{"formula": "ordered Sc0.5In0.5N", "sg": "P4/mmm", "case": "neutral Sc vacancy defect (Vac_Sc), supercell size: 32 atoms", "xc": "r2SCAN", "remark": "doubtful: the moment doesn't fit the electron count, so bands are partly filled on this k-mesh", "net spin moment of the cell [μB]": 2.84, "largest spin moment on one atom [μB]": 0.296}
{"formula": "GeHf2O8Ti", "sg": "P1", "xc": "HSEsol", "calculated band gap [eV]": 4.66}